crystal	space group	functional	result
barium lead bromide Ba4PbBr10	Immm	r2SCAN+rVV10	theoretical density 4.72 g/cc; signed distance to the hull of all other phases (positive above) 32 meV/atom; E_coh 4.01 eV per atom
scandium titanium copper phosphide Sc2Ti2CuP4	P-6m2	r2SCAN meta-GGA	theoretical density 4.23 g/cc; signed distance to the hull of all other phases (positive above) 77 meV/atom; E_coh 5.13 eV per atom; DOS at E_F 0.36 per eV per atom
KMnBe3As3	P4mm	r2SCAN meta-GGA	theoretical density 3.89 g/cc; signed distance to the hull of all other phases (positive above) 30 meV/atom; E_coh 3.39 eV per atom
potassium tetraiodozincate	Cmcm	r2SCAN+rVV10	theoretical density 3.54 g/cc; signed distance to the hull of all other phases (positive above) 55 meV/atom; E_coh 2.55 eV per atom